Calculated properties

| crystal | symmetry | case | theory | result |
|---|---|---|---|---|
| B2 ZnRh | - | spin-orbit: if heavy | r²SCAN | resistivity at 300 K of a square wire 8 nm wide in r2SCAN, with any correction for spin-orbit coupling 15.2 μΩ cm |
| hcp Ag | - | - | r²SCAN | resistivity at 300 K of a square wire 8 nm wide in r2SCAN, with any correction for spin-orbit coupling 9.5 μΩ cm; Drude lifetime of the electrons at 300 K in r2SCAN, with any correction for spin-orbit coupling 29.3 fs; phonon-limited resistivity at 77 K by Ziman's formula in r2SCAN, with any correction for spin-orbit coupling 0.38 μΩ cm; plasma energy in r2SCAN, with any correction for spin-orbit coupling 9.25 eV; rise of the phonon-limited resistivity with temperature at 300 K in r2SCAN, with any correction for spin-orbit coupling 0.347 % per K; ratio of the highest to the lowest resistivity by direction in r2SCAN, with any correction for spin-orbit coupling 1.01 |
| orthorhombic Zr3GeN | No. 63 | - | r²SCAN | resistivity at 300 K of a square wire 8 nm wide in r2SCAN, with any correction for spin-orbit coupling 28.6 μΩ cm; Drude lifetime of the electrons at 300 K in r2SCAN, with any correction for spin-orbit coupling 12.6 fs; phonon-limited resistivity at 77 K by Ziman's formula in r2SCAN, with any correction for spin-orbit coupling 4.18 μΩ cm; plasma energy in r2SCAN, with any correction for spin-orbit coupling 3.25 eV; rise of the phonon-limited resistivity with temperature at 300 K 0.393 % per K; ratio of the highest to the lowest resistivity by direction in r2SCAN, with any correction for spin-orbit coupling 4.03 |
| orthorhombic Zr3Ni4Ge4 (zirconium nickel germanide) | No. 71 | - | r²SCAN | resistivity at 300 K of a square wire 8 nm wide in r2SCAN, with any correction for spin-orbit coupling 59.9 μΩ cm; Drude lifetime of the electrons at 300 K in r2SCAN, with any correction for spin-orbit coupling 32.8 fs; phonon-limited resistivity at 77 K by Ziman's formula in r2SCAN, with any correction for spin-orbit coupling 6.45 μΩ cm; plasma energy in r2SCAN, with any correction for spin-orbit coupling 1.83 eV; rise of the phonon-limited resistivity with temperature at 300 K 0.367 % per K; ratio of the highest to the lowest resistivity by direction in r2SCAN, with any correction for spin-orbit coupling 7.34 |